First-principles data

At the r2SCAN level, polar orthorhombic (Pca21) HfO₂ with Mg on 3.12% of the cation sites and compensating vacancies on 1.56% of the O sites (clamped to the polar phase's (111) plane at +2% biaxial strain, in its own lowest orientation, one quasi-random Hf31MgO63 cell) (remark: not checked against measurements) shows an energy relative to the polar Pca21 film of 0.0 meV per formula unit.
At the PBEsol level, polar orthorhombic (Pca21) ZrO₂ with Ba on 3.12% of the cation sites and compensating vacancies on 1.56% of the O sites (clamped to the polar phase's (001) plane at 0% biaxial strain, in its own lowest orientation, one quasi-random Zr31BaO63 cell) (remark: not checked against measurements) shows an energy relative to the polar Pca21 film of 0.0 meV per formula unit.